DFT results

crystal, symmetry, theory, result
Be3 Ni4 Si1, No. 229, r²SCAN, ρph(300 K) along the best-conducting direction (r2SCAN) 13.15 uOhm cm; resistivity ratio of the least conductive to the most conductive direction at the r2SCAN level 1; Ziman resistivity ρe-ph at T = 77 K (r²SCAN) 1.71 uOhm cm; phonon-limited (1/ρ)(dρ/dT) at room temperature from r2SCAN 0.39 % per K; r2SCAN Drude scattering time τ at room temperature 10.3 fs; Drude plasma frequency calculated with r2SCAN 6.01 eV
Po1 Th1, No. 221, r²SCAN, ρph(300 K) along the best-conducting direction (r2SCAN) 9.95 uOhm cm; resistivity ratio of the least conductive to the most conductive direction at the r2SCAN level 1; Ziman resistivity ρe-ph at T = 77 K (r²SCAN) 2.08 uOhm cm; phonon-limited (1/ρ)(dρ/dT) at room temperature from r2SCAN 0.34 % per K; Drude scattering time τ at room temperature 29.9 fs; Drude plasma frequency calculated with r2SCAN 4.06 eV
Al2 Ti1 Zn1, No. 123, r²SCAN, ρph(300 K) along the best-conducting direction (r2SCAN) 5.95 uOhm cm; resistivity ratio of the least conductive to the most conductive direction at the r2SCAN level 1.2; Ziman resistivity ρe-ph at T = 77 K (r²SCAN) 0.52 uOhm cm; phonon-limited (1/ρ)(dρ/dT) at room temperature from r2SCAN 0.41 % per K; r2SCAN Drude scattering time τ at room temperature 27.5 fs; Drude plasma frequency calculated with r2SCAN 5.15 eV
Ca1 H5 Ni1 Y1, No. 107, r²SCAN, ρph(300 K) along the best-conducting direction (r2SCAN) 11.86 uOhm cm; resistivity ratio of the least conductive to the most conductive direction at the r2SCAN level 85.08; Ziman resistivity ρe-ph at T = 77 K (r²SCAN) 1.25 uOhm cm; temperature coefficient of the phonon-limited resistivity at room temperature 0.56 % per K; r2SCAN Drude scattering time τ at room temperature 27.9 fs; Drude plasma frequency calculated with r2SCAN 3.15 eV
Co2 K1 P2, No. 139, r²SCAN, ρph(300 K) along the best-conducting direction (r2SCAN) 12.13 uOhm cm; resistivity ratio of the least conductive to the most conductive direction at the r2SCAN level 18.61; electron-phonon resistivity at 77 K in the Ziman approximation 1.80 uOhm cm; phonon-limited (1/ρ)(dρ/dT) at room temperature from r2SCAN 0.401 % per K; r2SCAN Drude scattering time τ at room temperature 25.0 fs; Drude plasma frequency calculated with r2SCAN 3.32 eV
RhIrB2, P-6m2, r²SCAN, ρph(300 K) along the best-conducting direction (r2SCAN) 5.49 uOhm cm; resistivity ratio of the least conductive to the most conductive direction at the r2SCAN level 1.57; Ziman resistivity ρe-ph at T = 77 K (r²SCAN) 0.91 uOhm cm; temperature coefficient of the phonon-limited resistivity at room temperature 0.41 % per K; r2SCAN Drude scattering time τ at room temperature 27.6 fs; Drude plasma frequency calculated with r2SCAN 4.94 eV
Ca1 Ni1 Si2 Zn1, No. 119, r²SCAN, ρph(300 K) along the best-conducting direction (r2SCAN) 10.56 uOhm cm; resistivity ratio of the least conductive to the most conductive direction at the r2SCAN level 1.19; Ziman resistivity ρe-ph at T = 77 K (r²SCAN) 1.51 uOhm cm; phonon-limited (1/ρ)(dρ/dT) at room temperature from r2SCAN 0.39 % per K; r2SCAN Drude scattering time τ at room temperature 17.2 fs; Drude plasma frequency calculated with r2SCAN 4.91 eV
Ag1 Cd1 Y2, No. 123, r²SCAN, ρph(300 K) along the best-conducting direction (r2SCAN) 33.25 uOhm cm
LiAu3, P63/mmc, r²SCAN, ρph(300 K) along the best-conducting direction (r2SCAN) 3.59 uOhm cm; resistivity ratio of the least conductive to the most conductive direction at the r2SCAN level 1.97; Ziman resistivity ρe-ph at T = 77 K (r²SCAN) 1.08 uOhm cm; phonon-limited (1/ρ)(dρ/dT) at room temperature from r2SCAN 0.35 % per K; r2SCAN Drude scattering time τ at room temperature 21.5 fs; Drude plasma frequency calculated with r2SCAN 6.52 eV
rock-salt lanthanum monoselenide, No. 225, r²SCAN, ρph(300 K) along the best-conducting direction (r2SCAN) 22.08 uOhm cm; resistivity ratio of the least conductive to the most conductive direction at the r2SCAN level 1; Ziman resistivity ρe-ph at T = 77 K (r²SCAN) 4.45 uOhm cm; phonon-limited (1/ρ)(dρ/dT) at room temperature from r2SCAN 0.35 % per K; r2SCAN Drude scattering time τ at room temperature 7.4 fs; Drude plasma frequency calculated with r2SCAN 5.47 eV
YMg2Cd, F-43m, r²SCAN, ρph(300 K) along the best-conducting direction (r2SCAN) 13.89 uOhm cm; resistivity ratio of the least conductive to the most conductive direction at the r2SCAN level 1; Ziman resistivity ρe-ph at T = 77 K (r²SCAN) 2.57 uOhm cm; phonon-limited (1/ρ)(dρ/dT) at room temperature from r2SCAN 0.35 % per K; r2SCAN Drude scattering time τ at room temperature 14.7 fs; Drude plasma frequency calculated with r2SCAN 4.89 eV
Rh1 Te2 Tl1, No. 164, r²SCAN, ρph(300 K) along the best-conducting direction (r2SCAN) 56.31 uOhm cm; resistivity ratio of the least conductive to the most conductive direction at the r2SCAN level 1.55; Ziman resistivity ρe-ph at T = 77 K (r²SCAN) 13.51 uOhm cm; phonon-limited (1/ρ)(dρ/dT) at room temperature from r2SCAN 0.34 % per K; Drude scattering time τ at room temperature 12.2 fs; Drude plasma frequency calculated with r2SCAN 2.51 eV